At the vdW-DF level, a (010)-oriented Ba2ZnAl2 surface [Immm] (13.7-Å-thick slab) (remark: doubtful: it includes the strain energy of another functional's geometry) shows an E_surf of 0.82 J/m2.

According to WC, the (10-10) surface of La2Pd4InAl [P-3m1] (7.8 Å film) (remark: doubtful: it includes the strain energy of another functional's geometry) has an E_surf of 1.51 J/m2.

At the r2SCAN meta-GGA level, the (110) surface of ScRhPtZn [F-43m] (4.4 Å film) shows an E_surf of 1.51 J/m2.

At the r2SCAN meta-GGA level, a (100)-oriented HfGeSe surface [P4/nmm] (7.4-Å-thick slab) shows an E_surf of 1.24 J/m2.

At the r2SCAN meta-GGA level, the (100) surface of Ti2In5 [P4/mbm] (9.9 Å film) shows an E_surf of 1.19 J/m2.

At the r2SCAN+rVV10 level, the (100) surface of CoPdSi [P4/nmm] (3.5 Å film) (remark: doubtful: it includes the strain energy of another functional's geometry) shows an E_surf of 2.17 J/m2.

According to HSE06 hybrid DFT, a (101)-oriented Zr3Pd2Al surface [P4/mmm] (11.7-Å-thick slab) (remark: doubtful: it includes the strain energy of another functional's geometry) has an E_surf of 1.80 J/m2.

At the r2SCAN meta-GGA level, a (010)-oriented BeCd2SeTe2 surface [Imm2] (8.5-Å-thick slab) shows an E_surf of 0.31 J/m2.